Computed values

transition-state theory on r2SCAN+rVV10 (no better than guessing on published processes) run on bare Mo(110) surface versus the β-Si3N4(0001) surface with 6.0 OH per nm² and 6.0 NH per nm², initial uptake of bis(ethylbenzene)molybdenum with no inhibitor, precursor gas at 10 Pa (remark: this method missed its lab check on sticking probabilities; first steps on ideal surfaces, not a film's selectivity; the limits are for a further step that takes 1 s or no time; the slab has a lower form; this approach missed its lab check on selectivity; uptake on Mo(110) may be too high; uptake on hydroxylated Si3N4 may be too low) finished: lower limit of log10 of the uptake rate on Mo(110) over that on hydroxylated Si3N4 (150 °C) = 14.0, lower limit of log10 of the uptake rate on Mo(110) over that on hydroxylated Si3N4 (250 °C) = 12.3, lower limit of log10 of the uptake rate on Mo(110) over that on hydroxylated Si3N4 (350 °C) = 11.2, upper limit of log10 of the uptake rate on Mo(110) over that on hydroxylated Si3N4 (150 °C) = 16.5, upper limit of log10 of the uptake rate on Mo(110) over that on hydroxylated Si3N4 (250 °C) = 17.0, upper limit of log10 of the uptake rate on Mo(110) over that on hydroxylated Si3N4 (350 °C) = 16.5